- Pt3Au (Pm-3m): EAM (force field) Debye characteristic temperature from elastic data 203.9 K
- (11-20) ScGaN2 surface (P3m1), film 6.7 angstroms in thickness: HSE03 theoretical band gap E_g 2.74 eV
- (010) CaZn3Se4 surface (Amm2), film 5.1 angstroms in thickness: PET-OMAD-S (machine-learned potential) E_surf 1.11 J/m2
- (001) rock-salt MnO surface, film 4.3 angstroms in thickness: DFT-PBEsol (remark: not the ground state) E_surf 0.60 J/m2
- TaNbCo6 (Fm-3m), zirconium atom occupying a tantalum lattice site, substitution level 1/4: rev-vdW-DF2 near-Fermi-level density of states (DOS, window half-width ≈ 0.4 eV) 1.083 states/eV per atom
- InAl2B3N6 (Cm): MACE-MPA-0 (machine-learned potential) frequency of the highest optical mode at Γ in the computed cell 953.7 cm^-1
- WMoSe3Te (P3m1), neutral lithium interstitial defect, supercell size: 24 atoms, reference: pure elements: DFT-PBE (remark: doubtful: it includes the strain energy of another functional's geometry) formation energy E_f 0.34 eV
- Si6C5Ge (Pmm2), B substituting for C (site 3 of 3), 10% B: DFT (LDA) near-Fermi-level density of states (DOS, window half-width ≈ 0.4 eV) 0.051 states/eV per atom
- ε-FeSi-type NiSi, indium atom occupying a silicon lattice site, 6.25% In doping: DFT-PBE near-Fermi-level density of states (DOS, window half-width ≈ 0.4 eV) 0.376 states/eV per atom
- V3MoO8 (Immm): DFT-PBEsol near-Fermi-level density of states (DOS, window half-width ≈ 0.4 eV) 0.560 states/eV per atom, spin polarization around the Fermi energy 40.14 %, highest spin moment of any atom 1.186 μ_B
- (110) WSiO4 surface (I41md), film 8.7 angstroms in thickness: DFT-PBE electron affinity χ 4.37 eV
- TiHfCN (R3m): TPSS near-Fermi-level density of states (DOS, window half-width ≈ 0.4 eV) 0.295 states/eV per atom
- Ge7C (Cm), (010) surface, 7.6 Å film: DFT-PBEsol E_surf 0.88 J/m2
- Li2Zn3Te4 (P-43m): DFT-PBEsol hole conductivity effective mass (directional harmonic mean) 0.244 m0, Hill shear modulus 17.66 GPa, E_VRH 45.79 GPa, elastic tensor component C11 55.38 GPa, elastic tensor component C12 28.54 GPa, elastic tensor component C44 21.23 GPa
- TiIrO4 (P21/c): DFT-PBEsol enthalpy of formation -1.95 eV atom⁻¹
- rhombohedral Bi2Se3 (R-3m), sheet, 1 layer: r2SCAN+D4 VBM depth below vacuum 6.19 eV